Computed values

## NbTa2Si3C6 (space group P3m1, trigonal), neutral niobium antisite on the silicon site (site 1 of 3), 36-atom cell
LDA results
electronic density of states near the Fermi level (within about 0.4 eV): 0.213 states/eV per atom

## RuPdSrGe2 (space group I-4m2, tetragonal)
PBEsol results
electronic density of states near the Fermi level (within about 0.4 eV): 0.413 states/eV per atom

## GaMn8Ti3 (space group P3m1, trigonal), hafnium dopant on a titanium site (next to 12 Mn and 4 Ti), 1 in 9
HSE06 results
remark: doubtful: the cells may differ in a second way, such as a distortion that only some of them made, so their differences needn't come from the stated change
electronic density of states near the Fermi level (within about 0.4 eV): 0.559 states/eV per atom

## VTi2ZrN4 (space group R-3m, rhombohedral), carbon dopant on a nitrogen site (next to 3 Ti and 3 Zr), 1 in 16
PBEsol results
electronic density of states near the Fermi level (within about 0.4 eV): 0.439 states/eV per atom

## Sn5Pd2Mg4 (space group P2/m, monoclinic), antimony dopant on a tin site (site 2 of 3), 1 in 15
r2SCAN results
remark: doubtful: the cells may differ in a second way, such as a distortion that only some of them made, so their differences needn't come from the stated change
electronic density of states near the Fermi level (within about 0.4 eV): 0.374 states/eV per atom

## Ni7Pt5Fe2 (space group P4/mmm, tetragonal)
r2SCAN results
electronic density of states near the Fermi level (within about 0.4 eV): 0.906 states/eV per atom
spin polarization P close to the Fermi level: -62.48 %
largest single-site spin moment (m_max): 3.170 μB

## Pd3Se4 (space group I41/amd)
BEEF-vdW results
electronic density of states near the Fermi level (within about 0.4 eV): 0.564 states/eV per atom

## BiPdS (space group P2_13, cubic), iodine dopant on a sulfur site, 1 in 8
HSE12 results
electronic density of states near the Fermi level (within about 0.4 eV): 0.217 states/eV per atom

## Ta4Ca3NaN8 (space group R-3m, rhombohedral)
BEEF-vdW results
electronic density of states near the Fermi level (within about 0.4 eV): 0.303 states/eV per atom

## Ir4LaB4 (space group P4_2/n, tetragonal), phosphorus dopant on a boron site, 1 in 16
r2SCAN results
electronic density of states near the Fermi level (within about 0.4 eV): 0.306 states/eV per atom

## Al6NiRh5 (space group Immm, orthorhombic)
v2-sregTM results
remark: doubtful: the average over energy may be far from the value at the Fermi level itself, and can even change the other way
electronic density of states near the Fermi level (within about 0.4 eV): 0.397 states/eV per atom

## Ir4Zn4Cr (space group Cm, monoclinic)
r2SCAN results
electronic density of states near the Fermi level (within about 0.4 eV): 0.669 states/eV per atom
spin polarization P close to the Fermi level: 38.95 %
largest single-site spin moment (m_max): 2.745 μB

## Co2Al5 (space group P63/mmc), Sn substituting for Al (next to 10 Al and 3 Co), 1 in 20
r2SCAN+rVV10 results
electronic density of states near the Fermi level (within about 0.4 eV): 0.262 states/eV per atom

## TaNb4Se2S2 (space group C2/m)
GFN1-xTB (tight binding) results
electronic density of states near the Fermi level (within about 0.4 eV): 1.348 states/eV per atom

## ordered TiMoS0.5Se3.5 (space group P3m1, trigonal)
HSE06+D3(BJ) results
electronic density of states near the Fermi level (within about 0.4 eV): 0.121 states/eV per atom

## AlFeRuTi (space group F-43m, cubic), copper dopant on a ruthenium site, 1 in 8
r2SCAN results
remark: doubtful: the cells may be in different spin or electronic states, so their differences needn't come from the stated change
electronic density of states near the Fermi level (within about 0.4 eV): 0.656 states/eV per atom
spin polarization P close to the Fermi level: -50.06 %
net spin magnetic moment per cell: 5.478 μB
largest single-site spin moment (m_max): 1.357 μB